formula, symmetry, system, functional, remark, result
strontium zirconate, #99, -, GW (G₀W₀@PBE), -, calculated minimum vertical band gap 5.315 eV
Al2TaNbO8, #8, under biaxial strain of -1% in the (010) plane, DFT (PBE), -, harmonic mean of the directional hole effective masses 2.857 m_0; E_strain 2.972 meV per atom; direction-averaged in-plane stress σip (positive for tension) -3.711 GPa
Pb2Mo3C3Sn2, #156, -, WC, -, calculated electronic band gap 0.00 eV
TaNbMo2S8, Imm2, +2% biaxial strain in the (010) plane, rev-vdW-DF2, -, cell volume per atom 19.2 Å^3/atom
TaW6, Fmmm, -, EAM (force field), -, Voigt–Reuss–Hill shear modulus 140.4 GPa; Young's modulus E in the Hill approximation 362.7 GPa
Ag2HOI, #62, -, SevenNet-l3i5 (machine-learned potential), without LO-TO splitting, highest phonon wavenumber at q = 0 (without LO–TO splitting) 3632 cm-1
ZrTiNi2Si4, #6, -, PET-OMat-S (machine-learned potential), -, lowest q = 0 optical phonon frequency ν_opt (minus sign if imaginary) 117.0 cm-1
cubic BaZrO3, Pm-3m, +2.4% uniaxial strain along [001], DFT (PBE), -, E_strain 6.255 meV per atom; uniaxial tensile stress (negative in compression) 5.481 GPa